AgPd5Sc3 [P6_3/mcm] by r2SCAN -> ε2 at 3 eV excluding the intraband (Drude) term 15, ε2 at 5 eV excluding the intraband (Drude) term 8.7
NiZn6 [Cmcm] by r2SCAN -> ε2 at 0.5 eV excluding the intraband (Drude) term 66, ε2 at 0.75 eV excluding the intraband (Drude) term 45, ε2 at 1 eV excluding the intraband (Drude) term 56, ε2 at 1.25 eV excluding the intraband (Drude) term 46, ε2 at 1.5 eV excluding the intraband (Drude) term 32, ε2 at 2 eV excluding the intraband (Drude) term 24
Y8IrGa2 [C2/m] by r2SCAN -> ε2 at 3 eV excluding the intraband (Drude) term 11, ε2 at 5 eV excluding the intraband (Drude) term 6.0
PaPuP2 [R-3m] by r2SCAN -> ε2 at 0.5 eV excluding the intraband (Drude) term 27, ε2 at 0.75 eV excluding the intraband (Drude) term 41, ε2 at 1 eV excluding the intraband (Drude) term 28, ε2 at 1.25 eV excluding the intraband (Drude) term 14, ε2 at 1.5 eV excluding the intraband (Drude) term 13, ε2 at 2 eV excluding the intraband (Drude) term 13
Cu3Sr [P6_3/mmc] by r2SCAN -> ε2 at 0.5 eV excluding the intraband (Drude) term 109, ε2 at 0.75 eV excluding the intraband (Drude) term 61, ε2 at 1 eV excluding the intraband (Drude) term 25, ε2 at 1.25 eV excluding the intraband (Drude) term 12, ε2 at 1.5 eV excluding the intraband (Drude) term 7.5, ε2 at 2 eV excluding the intraband (Drude) term 6.2
TiVW14 [Cmmm] by r2SCAN -> ε2 at 0.5 eV excluding the intraband (Drude) term 43, ε2 at 0.75 eV excluding the intraband (Drude) term 34, ε2 at 1 eV excluding the intraband (Drude) term 35, ε2 at 1.25 eV excluding the intraband (Drude) term 36, ε2 at 1.5 eV excluding the intraband (Drude) term 32, ε2 at 2 eV excluding the intraband (Drude) term 25
Ga3Sn [Fm-3m] by r2SCAN -> ε2 at 3 eV excluding the intraband (Drude) term 4.3, ε2 at 5 eV excluding the intraband (Drude) term 0.87
CFeLa2Zn [P4/mmm] by r2SCAN -> ε2 at 3 eV excluding the intraband (Drude) term 8.4, ε2 at 5 eV excluding the intraband (Drude) term 6.3
CuNbPtRh [I-4m2] by r2SCAN -> ε2 at 0.5 eV excluding the intraband (Drude) term 2.9, ε2 at 0.75 eV excluding the intraband (Drude) term 9.3, ε2 at 1 eV excluding the intraband (Drude) term 22, ε2 at 1.25 eV excluding the intraband (Drude) term 30, ε2 at 1.5 eV excluding the intraband (Drude) term 31, ε2 at 2 eV excluding the intraband (Drude) term 28
Bi5O12Rh2 [C2/m] by r2SCAN -> ε2 at 0.5 eV excluding the intraband (Drude) term 36, ε2 at 0.75 eV excluding the intraband (Drude) term 12, ε2 at 1 eV excluding the intraband (Drude) term 5.2, ε2 at 1.25 eV excluding the intraband (Drude) term 3.7, ε2 at 1.5 eV excluding the intraband (Drude) term 2.8, ε2 at 2 eV excluding the intraband (Drude) term 1.7
Fe5Mn3 [Cmmm] by r2SCAN -> ε2 at 0.5 eV excluding the intraband (Drude) term 77, ε2 at 0.75 eV excluding the intraband (Drude) term 64, ε2 at 1 eV excluding the intraband (Drude) term 44, ε2 at 1.25 eV excluding the intraband (Drude) term 37, ε2 at 1.5 eV excluding the intraband (Drude) term 29, ε2 at 2 eV excluding the intraband (Drude) term 26
Y4Sc3S8 [C2/m] by r2SCAN -> ε2 at 0.5 eV excluding the intraband (Drude) term 13, ε2 at 0.75 eV excluding the intraband (Drude) term 8.3, ε2 at 1 eV excluding the intraband (Drude) term 4.0, ε2 at 1.25 eV excluding the intraband (Drude) term 2.4, ε2 at 1.5 eV excluding the intraband (Drude) term 1.6, ε2 at 2 eV excluding the intraband (Drude) term 1.2
La2MgY2 [C2/m] by r2SCAN -> ε2 at 0.5 eV excluding the intraband (Drude) term 73, ε2 at 0.75 eV excluding the intraband (Drude) term 61, ε2 at 1 eV excluding the intraband (Drude) term 48, ε2 at 1.25 eV excluding the intraband (Drude) term 37, ε2 at 1.5 eV excluding the intraband (Drude) term 29, ε2 at 2 eV excluding the intraband (Drude) term 18
SSn3Ti5 [P6_3/mcm] by r2SCAN -> ε2 at 3 eV excluding the intraband (Drude) term 13, ε2 at 5 eV excluding the intraband (Drude) term 12
Ga3RuSc4 [Pmm2] by r2SCAN -> ε2 at 0.5 eV excluding the intraband (Drude) term 93, ε2 at 0.75 eV excluding the intraband (Drude) term 47, ε2 at 1 eV excluding the intraband (Drude) term 30, ε2 at 1.25 eV excluding the intraband (Drude) term 22, ε2 at 1.5 eV excluding the intraband (Drude) term 25, ε2 at 2 eV excluding the intraband (Drude) term 17
MgPd2Y3 [P4/mmm] by r2SCAN -> ε2 at 0.5 eV excluding the intraband (Drude) term 71, ε2 at 0.75 eV excluding the intraband (Drude) term 31, ε2 at 1 eV excluding the intraband (Drude) term 19, ε2 at 1.25 eV excluding the intraband (Drude) term 16, ε2 at 1.5 eV excluding the intraband (Drude) term 16, ε2 at 2 eV excluding the intraband (Drude) term 9.1
Ca4N8Ta3Zn [R-3m] by r2SCAN -> ε2 at 3 eV excluding the intraband (Drude) term 5.9, ε2 at 5 eV excluding the intraband (Drude) term 3.8
antiperovskite Ba3SnO [Pm-3m] by r²SCAN+rVV10 -> ε2 at 3 eV excluding the intraband (Drude) term 6.9, ε2 at 5 eV excluding the intraband (Drude) term 4.5
La4Pd2Ru [C2/m] by r2SCAN -> ε2 at 0.5 eV excluding the intraband (Drude) term 65, ε2 at 0.75 eV excluding the intraband (Drude) term 42, ε2 at 1 eV excluding the intraband (Drude) term 31, ε2 at 1.25 eV excluding the intraband (Drude) term 28, ε2 at 1.5 eV excluding the intraband (Drude) term 23, ε2 at 2 eV excluding the intraband (Drude) term 19
AgAu2GeTe4 [I-42m] by r²SCAN+rVV10 -> ε2 at 0.5 eV excluding the intraband (Drude) term 5.8, ε2 at 0.75 eV excluding the intraband (Drude) term 8.3, ε2 at 1 eV excluding the intraband (Drude) term 15, ε2 at 1.25 eV excluding the intraband (Drude) term 11, ε2 at 1.5 eV excluding the intraband (Drude) term 8.7, ε2 at 2 eV excluding the intraband (Drude) term 5.0
Fe4GdP12 [Im-3] by r2SCAN -> ε2 at 3 eV excluding the intraband (Drude) term 17, ε2 at 5 eV excluding the intraband (Drude) term 20
U2PS [R-3m] by r2SCAN -> ε2 at 0.5 eV excluding the intraband (Drude) term 31, ε2 at 0.75 eV excluding the intraband (Drude) term 22, ε2 at 1 eV excluding the intraband (Drude) term 17, ε2 at 1.25 eV excluding the intraband (Drude) term 14, ε2 at 1.5 eV excluding the intraband (Drude) term 11, ε2 at 2 eV excluding the intraband (Drude) term 7.8
HfCuAs2 [P4/nmm] by r2SCAN -> ε2 at 0.5 eV excluding the intraband (Drude) term 24, ε2 at 0.75 eV excluding the intraband (Drude) term 17, ε2 at 1 eV excluding the intraband (Drude) term 25, ε2 at 1.25 eV excluding the intraband (Drude) term 30, ε2 at 1.5 eV excluding the intraband (Drude) term 26, ε2 at 2 eV excluding the intraband (Drude) term 20
GeNiSm [Pnma] by r2SCAN -> ε2 at 3 eV excluding the intraband (Drude) term 13, ε2 at 5 eV excluding the intraband (Drude) term 9.9